First-principles data

Formula, Symmetry, Case, Functional, Remark, Result
ordered NbSe0.5S1.5, P-3m1, -, rVV10, -, D(E) averaged from about 0.4 eV below to about 0.4 eV above EF 0.560 states/eV per atom; Voigt–Reuss–Hill shear modulus 28.86 GPa; Young's modulus E in the Hill approximation 71.27 GPa; elastic tensor component C11 140.1 GPa; elastic tensor component C12 30.24 GPa; elastic tensor component C13 14.96 GPa
AlIn2As2Sb, I-4m2, at 3 GPa, PET-MAD-S 1.6 (machine-learned potential), -, "lattice thermal conductivity at 300 K, averaged over x, y and z 9.974 W/m-K; lattice thermal conductivity perpendicular to the c axis at 300 K 11.46 W/m-K; Tr(κL)/3 at 300 K with zero isotopic mass variance 10.00 W/m-K"
BaAl2Te4, I422, -, B1WC, -, computed bandgap 2.44 eV
Au8Ni, I4/mmm, -, r2SCAN meta-GGA, without LO-TO splitting, highest phonon wavenumber at q = 0 (without LO–TO splitting) 144 cm-1